GaTaO4 (Pna21)
functional: DFT (r2SCAN)
root-mean-square displacement of gallium atoms along a at 298 K: 0.071 angstrom
rms displacement of Ga along the b axis at 298 K: 0.068 angstrom
u_rms,∥c(Ga, 298 K): 0.061 angstrom
root-mean-square displacement of tantalum atoms along a at 298 K: 0.060 angstrom
rms displacement of Ta along the b axis at 298 K: 0.058 angstrom
u_rms,∥c(Ta, 298 K): 0.057 angstrom

Ba3In2O5Se (P4/mmm, #123), p-type conduction
functional: r2SCAN + SOC
remark: The undoped crystal's own electrons and holes change the coefficient by 10 μV/K or more up to 10¹⁹ per cm³ at 900 K, and the second set's often at heavier doping and lower temperature too. Those values hang on the gap, and on giving electrons and holes the same relaxation time. r2SCAN usually makes a gap too narrow. HSE06 gives these bands a gap of 1.31 eV
thermopower S with 1e+18 carriers/cm³ at 600 K: 626 μV/K
thermopower S with 1e+19 carriers/cm³ at 600 K: 431 μV/K
thermopower S with 1e+20 carriers/cm³ at 600 K: 241 μV/K
thermopower S with 1e+21 carriers/cm³ at 600 K: 109 μV/K

SrTiSi2O7 (Cmcm, #63)
functional: hybrid DFT (HSE06)
clamped-ion dielectric permittivity ε(∞): 2.96
refraction index: 1.72
linear birefringence: 0.021
sub-gap reflectivity R: 0.070
electronic polarizability: 12.9 Å³ per formula unit

ZnFeSn2O6 (P1, #1)
functional: r2SCAN+U and HSE06
clamped-ion dielectric permittivity ε(∞): 4.05
ionic part of the relative permittivity: 8.69
refraction index: 2.01
linear birefringence: 0.061
sub-gap reflectivity R: 0.113
electronic polarizability: 14.0 Å³ per formula unit

Li2PtF6 (P4_2/mnm, #136)
functional: DFT (r2SCAN)
phonon free energy at 50 K: 59 meV per atom
phonon free energy at 100 K: 58 meV per atom
phonon free energy at 200 K: 47 meV per atom
phonon free energy at 298 K: 29 meV per atom
phonon free energy at 600 K: -63 meV per atom
phonon free energy at 1000 K: -243 meV per atom

Ca11Si4O18S (I4/mmm, #139), conduction electrons
functional: r2SCAN + SOC
thermopower S with 1e+18 carriers/cm³ at room temperature: -397 μV/K
thermopower S with 1e+19 carriers/cm³ at room temperature: -208 μV/K
thermopower S with 1e+20 carriers/cm³ at room temperature: -66 μV/K

SrPdWO6 (P312, #149)
functional: DFT (r2SCAN)
wavenumber of the most intense infrared band: 480 cm⁻¹
absolute infrared intensity of the most intense band: 5272 km/mol
summed IR intensity ΣI_IR: 8266 km/mol
highest longitudinal-optic (LO) polar mode frequency: 698 cm⁻¹

Cr4GeSe8 (F-43m, #216), evaluated at temperature T = 300 K
functional: DFT (r2SCAN)
upper cut-off frequency enclosing 50% of the integrated spectral thermal conductivity κ(ω): 37 cm⁻¹
upper cut-off frequency enclosing 90% of the integrated spectral thermal conductivity κ(ω): 73 cm⁻¹

MgAl2Se4 (R-3m, #166)
functional: r2SCAN + SOC
a-axis Seebeck coefficient αa (undoped, T = 900 K): -761 μV/K
Seebeck coefficient Sc of the undoped material at 900 K: -1020 μV/K

Sr2Cr3O8 (P-1, #2)
functional: r2SCAN+U and HSE06
clamped-ion dielectric permittivity ε(∞): 4.78
ionic part of the relative permittivity: 10.3
refraction index: 2.19
linear birefringence: 0.460
sub-gap reflectivity R: 0.139
electronic polarizability: 21.9 Å³ per formula unit

aragonite-type PrBO3
functional: DFT (r2SCAN)
clamped-ion dielectric permittivity ε(∞): 3.56
ionic part of the relative permittivity: 9.47
refraction index: 1.89
linear birefringence: 0.098
sub-gap reflectivity R: 0.094
electronic polarizability: 6.61 Å³ per formula unit

NbSbF10 (P-1, #2)
functional: r2SCAN+rVV10
root-mean-square displacement of fluorine atoms along a at 298 K: 0.164 angstrom
rms displacement of F along the b axis at 298 K: 0.173 angstrom
u_rms,∥c(F, 298 K): 0.178 angstrom

trigonal SrGe2
functional: r2SCAN + SOC
remark: The undoped crystal's own electrons and holes change the coefficient by 10 μV/K or more up to 10²⁰ per cm³ at 300 K, up to 10²⁰ at 600 K and up to 10²⁰ at 900 K, and the second set's often at heavier doping and lower temperature too. Those values, of which some even have their sign reversed, hang on the overlap, and on giving electrons and holes the same relaxation time. r2SCAN can close a real gap. HSE06 gives these bands no gap
300 K thermoelectric power (TEP) without doping: -19 μV/K
600 K thermoelectric power (TEP) without doping: -31 μV/K
900 K thermoelectric power (TEP) without doping: -41 μV/K

ZnBeSe2 (I-42d), at 600 K
functional: DFT (r2SCAN)
median free path ℓ of the phonons that carry heat: 70 nm
median group velocity vg of the heat carriers: 2.6 km/s
median phonon scattering time for heat-carrying modes: 26 ps

Pb2Mn2CrO9 (P-1)
functional: r2SCAN+U and HSE06
highest longitudinal-optic (LO) polar mode frequency: 977 cm⁻¹

Ba3Fe2IrO9 (P-3m1, #164)
functional: r2SCAN+U
absolute local spin moment on Fe including SOC: 3.83 Bohr magnetons
absolute local spin moment on Ir including SOC: 1.10 Bohr magnetons

KNa2CuO2 (I4mm)
functional: DFT (r2SCAN)
wavenumber of the most intense infrared band: 627 cm⁻¹
absolute infrared intensity of the most intense band: 610 km/mol
summed IR intensity ΣI_IR: 1429 km/mol
highest longitudinal-optic (LO) polar mode frequency: 712 cm⁻¹

KYTe2 (R-3m)
functional: r2SCAN+rVV10
ΔEf: -1.67 eV atom⁻¹

K2SrZn2O4 (C2/m, #12)
functional: DFT (r2SCAN)
K RMS displacement per axis at 0 K: 0.061 angstrom
Sr RMS displacement per axis at 0 K: 0.040 angstrom
Zn RMS displacement per axis at 0 K: 0.046 angstrom
O RMS displacement per axis at 0 K: 0.061 angstrom

NdOBr (P4/nmm), holes
functional: hybrid DFT (HSE06)
thermopower S with 1e+18 carriers/cm³ at 600 K: 737 μV/K
thermopower S with 1e+19 carriers/cm³ at 600 K: 539 μV/K
thermopower S with 1e+20 carriers/cm³ at 600 K: 344 μV/K
thermopower S with 1e+21 carriers/cm³ at 600 K: 165 μV/K

NaCrF4 (P21/c), at 300 K
functional: r2SCAN+U
κL,a: 1.4 W m-1 K-1
phonon thermal conductivity along b: 2.0 W m-1 K-1
lattice part of the thermal conductivity along c: 2.8 W m-1 K-1

Dy3CuSnSe7 (P6_3, #173)
functional: DFT (r2SCAN)
Dy RMS displacement per axis at 298 K: 0.111 angstrom
Cu RMS displacement per axis at 298 K: 0.145 angstrom
Sn RMS displacement per axis at 298 K: 0.099 angstrom
Se RMS displacement per axis at 298 K: 0.104 angstrom

AgPdF6 (P-1, #2), evaluated at temperature T = 300 K
functional: DFT (r2SCAN)
v_median of heat carriers along the axis of largest κ: 1.8 km/s
median τ of heat-carrying phonons along the κ_max direction: 4.2 ps

BaRh2Sn2 (I4/mmm, #139)
functional: PBEsol + SOC
phonon cutoff energy: 28 meV